First-principles data

defect chalcopyrite ZnIn2Se4(100) on orthorhombic SrZrO3(010), fit 2 | r2SCAN+rVV10 with HSE06 band edges | valence-band offset (ZnIn2Se4 minus SrZrO3) 0.134 eV | conduction-band offset (ZnIn2Se4 minus SrZrO3) -3.35 eV
orthorhombic Ag2BaSnS4(010) on orthorhombic Ag3AsS4(010) | r2SCAN+rVV10 with HSE06 band edges | valence-band offset (Ag2BaSnS4 minus Ag3AsS4) 0.643 eV | conduction-band offset (Ag2BaSnS4 minus Ag3AsS4) 0.375 eV
cubic LaAlO3(110) on orthorhombic AlGaN2(100) [wurtzite (11-20)], fit 2 | r2SCAN+rVV10 with HSE06 band edges | valence-band offset (LaAlO3 minus AlGaN2) -1.74 eV | conduction-band offset (LaAlO3 minus AlGaN2) -1.26 eV
trigonal MgO2H2(0001) on cubic Si(100), fit 2 | r2SCAN+rVV10 with HSE06 band edges | valence-band offset (MgO2H2 minus Si) -0.889 eV | conduction-band offset (MgO2H2 minus Si) 4.54 eV
Pbam Ca2SnO4(101) on Fd-3m Ge(110) | r2SCAN+rVV10 with HSE06 band edges | valence-band offset (Ca2SnO4 minus Ge) -3.18 eV | conduction-band offset (Ca2SnO4 minus Ge) 0.628 eV
SiO2(001) [P41212] on orthorhombic Mg2SiO4(010) | r2SCAN+rVV10 with HSE06 band edges | valence-band offset (SiO2 minus Mg2SiO4) -0.975 eV | conduction-band offset (SiO2 minus Mg2SiO4) -0.201 eV
rhombohedral Sb2Te2Se(0001) on monoclinic InTaO4(010) | r2SCAN+rVV10 with HSE06 band edges | valence-band offset (Sb2Te2Se minus InTaO4) 2.90 eV | conduction-band offset (Sb2Te2Se minus InTaO4) -2.25 eV
orthorhombic Na2S5(011) on cubic Si(100) | r2SCAN+rVV10 with HSE06 band edges | valence-band offset (Na2S5 minus Si) -0.237 eV | conduction-band offset (Na2S5 minus Si) 1.43 eV
R-3m RbLuSe2(11-20) on R-3m NaHF2(11-20), fit 2 | r2SCAN+rVV10 with HSE06 band edges | valence-band offset (RbLuSe2 minus NaHF2) 5.59 eV | conduction-band offset (RbLuSe2 minus NaHF2) -1.17 eV
cubic RbF(100) on monoclinic TaON(111) | r2SCAN+rVV10 with HSE06 band edges | valence-band offset (RbF minus TaON) -1.55 eV | conduction-band offset (RbF minus TaON) 3.12 eV
cubic PbTe(100) on rhombohedral LaAlO3(01-12) | r2SCAN+rVV10 with HSE06 band edges | valence-band offset (PbTe minus LaAlO3) 1.88 eV | conduction-band offset (PbTe minus LaAlO3) -2.98 eV
hexagonal MoS2(0001) on orthorhombic PdF4(100) | r2SCAN+rVV10 with HSE06 band edges | valence-band offset (MoS2 minus PdF4) 1.87 eV | conduction-band offset (MoS2 minus PdF4) 0.360 eV